Simulation summary

Formula & Symmetry & Functional & Result \\
\hline
Ba6Se3I2 & C2/m & r²SCAN+rVV10 & formation energy -1.9 eV/atom \\
La8Po3O8Se & P4/mmm & DFT (r2SCAN) & O 2p orbital occupancy per atom 4.7; occupied O 2p band centre relative to the VBM -3.73 eV; Se 4p orbital occupancy per atom 4.8; occupied Se 4p band centre relative to the VBM -1.90 eV \\
AgIn5S8 & C2 & r²SCAN+rVV10 shifted to the HSE06 gap & principal refractive index at 589 nm (axis inclined 19° to c) 2.55; refractive index n at 18° from [100] (λ = 589 nm) 2.59; refractive index for 589 nm light polarised parallel to the b-axis 2.60 \\
Ba3Ce2ZrAs6 & C2/m & r²SCAN+rVV10 & energy above the hull (EAH) 22 meV atom⁻¹; cohesive energy of the solid 4.74 eV/atom; mass per unit volume 5.82 g/cm³ \\